Crystal	Symmetry	Method	Bulk/shear modulus ratio	P-wave velocity VP [km s⁻¹]	Shear-wave speed cs [km s⁻¹]	Mean sound speed [km s⁻¹]	Debye temperature [K]	Minimum phonon thermal conductivity [W/m·K]
RbRh5S8	C2/m, monoclinic	r²SCAN	2.16	4.82	2.57	2.88	322	0.78